Computed values

When TiRhCoGa in F-43m is calculated with DFT-LDA (remark: not the ground state), the computed energy band gap is 0.00 eV. When HfZr2VN4 in C2 (FM spin arrangement) is calculated with OFR2, the net spin moment is 0.24 Bohr magnetons per atom. When strontium metatantalate in P4/mmm (under biaxial strain of +2% in the (001) plane) is calculated with GGA-PBEsol, the optical absorption threshold at 10 per micron is 3.260 eV, the R(589 nm) is 18.34 %, the refractive index n (λ = 589 nm) is 2.498, the extinction coefficient k at 589 nm is 0.000, the refractive index n (λ = 193 nm) is 0.889 and the extinction coefficient k at 193 nm is 1.107. We ran r2SCAN+D3(BJ) on Li2TeCl6 in P-31c and found that its density is 2.872 g/cm³, its average nearest-neighbor distance is 2.547 Å and its unit-cell edge length a is 6.361 Å.